Calculated properties

triclinic copper ultraphosphate (P-1, no. 2), neutral Cu vacancy (V_Cu), 2i site at (0.26, 0.77, 0.98), Cu-rich conditions; r2SCAN; formation energy 4.7 eV
orthorhombic CuGeO3 (Pmma), neutral Cu vacancy, Cu-rich; r2SCAN+rVV10; formation energy 3.5 eV
tetragonal Al2Ru2LaB (P4/mmm, no. 123), neutral La vacancy (V_La), lanthanum-rich environment; r2SCAN; formation energy 4.2 eV
trigonal CrYTeO6 (P-31c, no. 163), neutral O vacancy (V_O), oxygen-rich environment; r2SCAN+U; formation energy 3.9 eV
monoclinic lanthanum pentaphosphate (P21/c, no. 14), neutral P vacancy (V_P), Wyckoff 4e, x = 0.49, y = 0.0, z = 0.82, phosphorus-rich growth conditions; r2SCAN; formation energy 10.2 eV
wolframite-type zinc molybdate, neutral Mo vacancy (V_Mo), molybdenum-rich environment; r2SCAN; formation energy 12.8 eV
tetragonal Fe2YGe2 (I4/mmm, no. 139), neutral Fe vacancy (V_Fe), iron-rich environment; r2SCAN; formation energy 1.0 eV
Ni5Al3 (Cmmm), neutral Ni vacancy, site 4h at 0.28 0 0.5, Ni-rich; r2SCAN; formation energy 1.5 eV
Y6Ge3S14 (P3), neutral S vacancy, site 3d at 0.09 0.24 0.25, S-rich; r2SCAN; formation energy 1.9 eV
orthorhombic GaPt5Mg2 (Pbam, no. 55), neutral Pt vacancy (V_Pt), 2b site (0, 0, 0.5), under Pt-rich conditions; r2SCAN; formation energy 1.4 eV
hexagonal Sr3BO3P (P63/mmc, no. 194), neutral Sr vacancy (V_Sr), Wyckoff 4f, x = 1/3, y = 2/3, z = 0.6, strontium-rich growth; r2SCAN; formation energy 5.0 eV
half-Heusler SnCoTa (F-43m, no. 216), neutral Ta vacancy (V_Ta), tantalum-rich environment; r2SCAN; formation energy 4.0 eV
rhombohedral Cu15Pd2Y2 (R-3m, no. 166), neutral Y vacancy (V_Y), yttrium-rich environment; r2SCAN; formation energy 3.9 eV
orthorhombic Ga6Fe6Sc (Immm, no. 71), neutral Sc vacancy (V_Sc), scandium-rich environment; r2SCAN; formation energy 2.4 eV
spinel zinc indate, neutral In vacancy (V_In), indium-rich environment; r2SCAN; formation energy 8.7 eV
monoclinic Ga7ScN8 (Cm, no. 8), neutral Ga vacancy (V_Ga), 2a site (0.5, 0, 0.0), Ga-rich conditions; r2SCAN; formation energy 7.3 eV
reidite (ZrSiO4) (I41/a), neutral O vacancy, O-rich; r2SCAN; formation energy 6.2 eV
monoclinic CsMnS3C3N3 (P21/c, no. 14), neutral S vacancy (V_S), Wyckoff 4e, x = 0.48, y = 0.62, z = 0.84, sulfur-rich growth conditions; r2SCAN; formation energy 1.1 eV
LaBiO4 (P21/c), neutral La vacancy, La-rich; r2SCAN; formation energy 13.9 eV
α-yttrium sulfide fluoride (P4/nmm, no. 129), neutral S vacancy (V_S), sulfur-rich environment; r2SCAN; formation energy 3.9 eV
MgSO4 (Cmcm), neutral Mg vacancy, Mg-rich; r2SCAN; formation energy 10.2 eV
orthorhombic Pd3Ti2 (Cmcm, no. 63), neutral Pd vacancy (V_Pd), 8g site at (0.19, 0.72, 0.25), under Pd-rich conditions; r2SCAN; formation energy 2.0 eV
monoclinic Ag2OF2 (C2/m, no. 12), neutral Ag vacancy (V_Ag), 4i site at (0.17, 0, 0.86), Ag-rich conditions; r2SCAN; formation energy 0.8 eV
cubic Ni2Zr4N (Fd-3m, no. 227), neutral N vacancy (V_N), nitrogen-rich environment; r2SCAN; formation energy 4.6 eV